Simulation summary

* Hf₄SnC₂As (No. 187), neutral point defect Snᵢ, 32-atom supercell, elemental reference states: r²SCAN E_form 5.84 eV
* CaSnN2 (R-3m), neutral Li interstitial, 28-atom cell, from the pure elements: HSE (remark: doubtful: it includes the strain energy of another functional's geometry) E_form 3.74 eV
* YScCu (No. 157), neutral point defect V_Cu (3-fold site), 27-atom supercell, elemental reference states: r²SCAN E_form 1.11 eV
* Mg5HfAg4 (P4/mmm), neutral Ag vacancy (12-fold site), 40-atom cell, from the pure elements: BEEF-vdW (remark: doubtful: it includes the strain energy of another functional's geometry) E_form 0.86 eV
* Cs4RbKSb2 (P-6m2), neutral Sb vacancy (next to 8 Cs and 3 K), 32-atom cell, from the pure elements: LDA (remark: doubtful: it includes the strain energy of another functional's geometry) E_form 3.12 eV
* Sc₃SiC (No. 221), neutral point defect Oᵢ, 40-atom supercell, elemental reference states: GGA-PBEsol E_form -4.16 eV
* VOs (No. 221), neutral point defect Vac_V, Os-rich environment, 32 atoms per supercell: SCAN+rVV10 (remark: doubtful: it includes the strain energy of another functional's geometry) E_form 1.03 eV
* RhCoAl₂ (No. 225), neutral point defect Rh_Al, 32-atom supercell, elemental reference states: MACE-MPA-0 (machine-learned potential) E_form 2.36 eV
* Au₄In₃Sb₃ (No. 156), neutral point defect V_Au (site 4 of 4), 30-atom supercell, elemental reference states: r2SCAN+SOC (remark: doubtful: it includes the strain energy of another functional's geometry) E_form 0.45 eV
* Ba6RhSb2 (P31m), neutral C interstitial, 27-atom cell, from the pure elements: HSE (remark: doubtful: it includes the strain energy of another functional's geometry) E_form 0.63 eV
* NiRhF₆ (No. 149), neutral point defect Hᵢ, 24-atom supercell, elemental reference states: GGA-PBEsol E_form -1.11 eV
* Ti₃MoAl₂ (No. 164), neutral point defect V_Al, 54-atom supercell, elemental reference states: r2SCAN+SOC E_form 2.91 eV
* MgLaRh₄ (No. 216), neutral point defect V_La, 24-atom supercell, elemental reference states: HSE (remark: doubtful: it includes the strain energy of another functional's geometry) E_form 3.95 eV
* Mn₃Se₄Te₂ (No. 156), neutral point defect V_Mn (site 2 of 3), 36-atom supercell, elemental reference states: LDA (remark: doubtful: it includes the strain energy of another functional's geometry) E_form 3.19 eV
* LiMoOsAl (F-43m), neutral Al-on-Li antisite, 32-atom cell, from the pure elements: revTPSS (remark: doubtful: it includes the strain energy of another functional's geometry) E_form -0.06 eV
* InGa₂AlS₆ (No. 15), neutral point defect Inᵢ, 40-atom supercell, elemental reference states: vdW-DF (remark: doubtful: it includes the strain energy of another functional's geometry) E_form 3.22 eV